Computed values

r²SCAN with HSE06 band edges run on Ge, Cu interstitial, in the growth that favours it most, with chemical potentials relative to the elements of 0 eV for Cu (remark: an unsure finite-size correction; a lower state may be missing; not checked against measurements) finished: energy of formation for net charge +1 with the electron chemical potential at the VBM = 1.51 eV, energy of defect formation with the Fermi level at the gap centre = 1.89 eV
r²SCAN with HSE06 band edges run on c-In2O3, Si interstitial, in the growth that favours it most, with chemical potentials relative to the elements of -3.03 eV for Si (remark: a lower state may be missing; an unsure finite-size correction; not checked against measurements) finished: energy of formation for net charge +4 with the electron chemical potential at the VBM = -6.75 eV, energy of defect formation with the Fermi level at the gap centre = -1.54 eV
r²SCAN+rVV10 with HSE06 band edges run on h-BN [P63/mmc], Pt interstitial, in the growth that favours it most, with chemical potentials relative to the elements of 0 eV for Pt (remark: a lower state may be missing; not checked against measurements) finished: energy of formation for net charge +1 with the electron chemical potential at the VBM = 2.78 eV, energy of formation for net charge 0 with the electron chemical potential at the VBM = 4.06 eV, energy of formation for net charge -1 with the electron chemical potential at the VBM = 8.72 eV, energy of formation for net charge -2 with the electron chemical potential at the VBM = 12.83 eV, energy of defect formation with the Fermi level at the gap centre = 4.06 eV
r²SCAN with HSE06 band edges + a polaron self-interaction correction run on ordered Hf0.5Zr0.5O2 [P-1], Zn at the Zr position, an ordered alloy, in the growth that favours it most, with chemical potentials relative to the elements of -2.18 eV for Zn and -9.04 eV for Zr (remark: not checked against measurements) finished: energy of formation for net charge -1 with the electron chemical potential at the VBM = 4.91 eV
r²SCAN with HSE06 band edges run on anatase TiO2 [I41/amd], Er at the Ti position, in the growth that favours it most, with chemical potentials relative to the elements of -8.29 eV for Er and -7.8 eV for Ti (remark: the guest's 4f shell is frozen; not checked against measurements) finished: energy of formation for net charge -1 with the electron chemical potential at the VBM = 3.79 eV, energy of defect formation with the Fermi level at the gap centre = 1.97 eV
r²SCAN+rVV10 with HSE06 band edges + a hydrogenic model with r²SCAN's band mass run on As2Se3 [C2/m], Si at the As position, on the 4i site with 6 Se neighbours at a mean 2.68 Å, in the growth that favours it most, with chemical potentials relative to the elements of -1.1 eV for Si and 0 eV for As (remark: not checked against measurements) finished: energy of formation for net charge 0 with the electron chemical potential at the VBM = 1.20 eV
r²SCAN+rVV10 with HSE06 band edges + a hydrogenic model with r²SCAN's band mass run on 2H-WSe2, K interstitial, in the growth that favours it most, with chemical potentials relative to the elements of -1.48 eV for K (remark: a lower state may be missing; not converged with the cell's size; not checked against measurements) finished: energy of formation for net charge 0 with the electron chemical potential at the VBM = 3.36 eV
r²SCAN with HSE06 band edges run on 4H-SiC [P63mc], Rh at the Si position, on the 2b site with 4 C neighbours at a mean 1.89 Å, in the growth that favours it most, with chemical potentials relative to the elements of -1.1 eV for Rh and -0.59 eV for Si (remark: not checked against measurements) finished: energy of formation for net charge +1 with the electron chemical potential at the VBM = 3.25 eV, energy of formation for net charge 0 with the electron chemical potential at the VBM = 5.00 eV, energy of formation for net charge -1 with the electron chemical potential at the VBM = 7.32 eV, energy of formation for net charge -2 with the electron chemical potential at the VBM = 10.13 eV, energy of defect formation with the Fermi level at the gap centre = 4.81 eV
r²SCAN with HSE06 band edges run on AlN, Co interstitial, in the growth that favours it most, with chemical potentials relative to the elements of 0 eV for Co (remark: a lower state may be missing; not checked against measurements) finished: energy of formation for net charge +1 with the electron chemical potential at the VBM = 2.24 eV, energy of formation for net charge 0 with the electron chemical potential at the VBM = 6.38 eV, energy of formation for net charge -1 with the electron chemical potential at the VBM = 11.01 eV, energy of formation for net charge -2 with the electron chemical potential at the VBM = 17.02 eV, energy of defect formation with the Fermi level at the gap centre = 5.04 eV
hybrid DFT (HSE06) run on monoclinic HfO2, S at the O position, on the 4e site with 3 Hf + 1 O neighbours at a mean 2.19 Å, with the pure elements as reservoirs (remark: an unsure finite-size correction; not checked against measurements) finished: energy of formation for net charge +6 with the electron chemical potential at the VBM = -3.98 eV
r²SCAN with HSE06 band edges run on ferroelectric NbLiO3 [R3c], Al at the Nb position, in the growth that favours it most, with chemical potentials relative to the elements of -6.7 eV for Al and -7.72 eV for Nb (remark: not checked against measurements) finished: energy of formation for net charge +4 with the electron chemical potential at the VBM = -1.23 eV, energy of formation for net charge +3 with the electron chemical potential at the VBM = -0.21 eV, energy of formation for net charge +1 with the electron chemical potential at the VBM = 1.98 eV, energy of formation for net charge -1 with the electron chemical potential at the VBM = 5.27 eV, energy of formation for net charge -2 with the electron chemical potential at the VBM = 6.72 eV, energy of defect formation with the Fermi level at the gap centre = 1.69 eV
hybrid DFT (HSE06) run on monoclinic ZrO2 [P21/c], interstitial As, with the pure elements as reservoirs (remark: a lower state may be missing; an unsure finite-size correction; not checked against measurements) finished: energy of formation for net charge +5 with the electron chemical potential at the VBM = -7.28 eV
r²SCAN+rVV10 with HSE06 band edges run on 2H-MoS2 [P63/mmc], La on Mo's site, in the growth that favours it most, with chemical potentials relative to the elements of -5.71 eV for La and -2.15 eV for Mo (remark: not converged with the cell's size; not checked against measurements) finished: energy of formation for net charge 0 with the electron chemical potential at the VBM = 5.89 eV, energy of formation for net charge -1 with the electron chemical potential at the VBM = 6.31 eV, energy of formation for net charge -2 with the electron chemical potential at the VBM = 7.04 eV, energy of defect formation with the Fermi level at the gap centre = 5.56 eV
r²SCAN with HSE06 band edges run on beta-Si3N4 [P63/m], S on N's site, on the 2c site with 3 Si neighbours at a mean 1.73 Å, in the growth that favours it most, with chemical potentials relative to the elements of -1.14 eV for S and -2.23 eV for N (remark: not converged with the cell's size; not checked against measurements) finished: energy of formation for net charge +1 with the electron chemical potential at the VBM = 0.17 eV, energy of formation for net charge 0 with the electron chemical potential at the VBM = 4.31 eV, energy of formation for net charge -1 with the electron chemical potential at the VBM = 8.09 eV, energy of defect formation with the Fermi level at the gap centre = 3.06 eV
r²SCAN with HSE06 band edges run on β-Ga2O3, Pb at the Ga position, on the 4i site with 6 O neighbours at a mean 2.00 Å, in the growth that favours it most, with chemical potentials relative to the elements of -1.39 eV for Pb and -3.57 eV for Ga (remark: not checked against measurements) finished: energy of formation for net charge +1 with the electron chemical potential at the VBM = -1.10 eV, energy of formation for net charge 0 with the electron chemical potential at the VBM = 2.21 eV, energy of formation for net charge -1 with the electron chemical potential at the VBM = 5.60 eV, energy of defect formation with the Fermi level at the gap centre = 0.99 eV
r²SCAN with HSE06 band edges run on CaF2 [Fm-3m], S on F's site, in the growth that favours it most, with chemical potentials relative to the elements of 0 eV for S and -3.91 eV for F (remark: an unsure finite-size correction; not checked against measurements) finished: energy of formation for net charge +5 with the electron chemical potential at the VBM = -7.20 eV, energy of formation for net charge +4 with the electron chemical potential at the VBM = -6.05 eV, energy of formation for net charge +3 with the electron chemical potential at the VBM = -5.12 eV
r²SCAN with HSE06 band edges run on YAl3N4 [Cm], Zr on Al's site, an ordered alloy, on the 2a site with 4 N neighbours at a mean 1.95 Å, in the growth that favours it most, with chemical potentials relative to the elements of -3.08 eV for Zr and -2.23 eV for Al (remark: the host itself is unstable; the chemical potentials are unsure; not checked against measurements) finished: energy of formation for net charge +1 with the electron chemical potential at the VBM = -2.01 eV, energy of formation for net charge -1 with the electron chemical potential at the VBM = 5.42 eV, energy of defect formation with the Fermi level at the gap centre = -0.16 eV
r²SCAN with HSE06 band edges run on TiZrPb2O6 [R3m], Si at the O position, on the 9b site with 1 Ti + 1 Zr neighbours at a mean 2.05 Å, in the growth that favours it most, with chemical potentials relative to the elements of -4.39 eV for Si and -2.49 eV for O (remark: not checked against measurements) finished: energy of formation for net charge +4 with the electron chemical potential at the VBM = -1.98 eV, energy of formation for net charge +3 with the electron chemical potential at the VBM = 1.11 eV, energy of formation for net charge +2 with the electron chemical potential at the VBM = 3.67 eV, energy of formation for net charge +1 with the electron chemical potential at the VBM = 7.29 eV, energy of formation for net charge 0 with the electron chemical potential at the VBM = 9.98 eV, energy of formation for net charge -1 with the electron chemical potential at the VBM = 13.17 eV
r²SCAN+rVV10 with HSE06 band edges run on wurtzite CdSe, Al at the Cd position, in the growth that favours it most, with chemical potentials relative to the elements of -0.44 eV for Al and 0 eV for Cd (remark: not checked against measurements) finished: energy of formation for net charge +1 with the electron chemical potential at the VBM = -1.36 eV, energy of defect formation with the Fermi level at the gap centre = -0.56 eV
hybrid DFT (HSE06) run on ferroelectric TaLiO3, Si at the O position, with the pure elements as reservoirs (remark: not checked against measurements) finished: energy of formation for net charge +4 with the electron chemical potential at the VBM = -8.63 eV, energy of formation for net charge +2 with the electron chemical potential at the VBM = 0.17 eV, energy of formation for net charge 0 with the electron chemical potential at the VBM = 9.60 eV, energy of formation for net charge -2 with the electron chemical potential at the VBM = 19.14 eV
r²SCAN with HSE06 band edges run on c-BAs, Fe interstitial, in the growth that favours it most, with chemical potentials relative to the elements of -0.39 eV for Fe (remark: a lower state may be missing; not checked against measurements) finished: energy of formation for net charge +1 with the electron chemical potential at the VBM = 3.20 eV, energy of formation for net charge 0 with the electron chemical potential at the VBM = 3.64 eV, energy of formation for net charge -1 with the electron chemical potential at the VBM = 5.90 eV, energy of defect formation with the Fermi level at the gap centre = 3.64 eV
r²SCAN with HSE06 band edges run on ZnSe, Br at the Se position, in the growth that favours it most, with chemical potentials relative to the elements of -1.57 eV for Br and -1.7 eV for Se (remark: not checked against measurements) finished: energy of formation for net charge +1 with the electron chemical potential at the VBM = -1.06 eV, energy of defect formation with the Fermi level at the gap centre = 0.15 eV
r²SCAN with HSE06 band edges run on ordered Sc0.125Al0.875N [Cm], Si at the Al position, an ordered alloy, on the 4b site with 4 N neighbours at a mean 1.89 Å, in the growth that favours it most, with chemical potentials relative to the elements of 0 eV for Si and -1.02 eV for Al (remark: the host itself is unstable; the chemical potentials are unsure; not checked against measurements) finished: energy of formation for net charge +1 with the electron chemical potential at the VBM = -3.25 eV, energy of formation for net charge -1 with the electron chemical potential at the VBM = 7.22 eV, energy of formation for net charge -2 with the electron chemical potential at the VBM = 12.92 eV, energy of defect formation with the Fermi level at the gap centre = -0.58 eV
r²SCAN with HSE06 band edges run on β-MoSi2 [P6222], interstitial F, in the growth that favours it most, with chemical potentials relative to the elements of -4.11 eV for F (remark: an unsure finite-size correction; a lower state may be missing; not checked against measurements) finished: energy of formation for net charge +1 with the electron chemical potential at the VBM = 6.17 eV, energy of formation for net charge 0 with the electron chemical potential at the VBM = 6.39 eV, energy of formation for net charge -1 with the electron chemical potential at the VBM = 6.59 eV, energy of defect formation with the Fermi level at the gap centre = 6.32 eV